crystal  space group  system  functional  remark  result
lanthanum nitride La4N3  R-3m, #166  -  r2SCAN+D4  -  shear modulus 23 GPa; Young's modulus 63 GPa
barium yttrium fluoride BaYF5  C2/c, #15  -  HSE06  -  calculated band gap 9.59 eV
β-tantalum heminitride  -  Sc as a dilute alloying solute  r2SCAN  -  heat of solution of Sc -1.23 eV; heat of solution of Sc at saturation 0.48 eV; change of volume by one atom of Sc 1.4 Å³
intermetallic BaPd3Bi2  C2/m, #12  (40-1) slab, slab: large  r2SCAN  -  adsorption energy of O by r2SCAN -0.797 eV
titanium vanadium carbide TiV2C3  Immm, #71  (103) slab  r2SCAN  -  work function 4.05 eV
C6ON4  P21/c, #14  (001) slab  r2SCAN+rVV10  -  surface energy 0.12 J/m2
intermetallic SrLa4Pt4  Pnma, #62  -  r2SCAN  -  energy of formation -1.09 eV/atom
fergusonite lanthanum orthoniobate  -  -  PBE0  -  net moment 0.00 μB/atom
bismuth tin sulfide Bi2SnS4  R-3m, #166  -  r2SCAN  -  shear modulus 17 GPa; Young's modulus 41 GPa
calcium magnesium iron oxide CaMg14FeO16  Pmmm, #47  -  r2SCAN+U+rVV10  -  density 3.73 g/cm³; energy above competing phases 42 meV/atom
lanthanum ruthenium germanide La3RuGe3  C2/m, #12  -  r2SCAN  -  shear modulus 38 GPa; Young's modulus 97 GPa
actinium rhodium oxide Ac5Rh2O12  C2/m, #12  -  r2SCAN  the magnetic order is undecided  net moment 0.16 μB/atom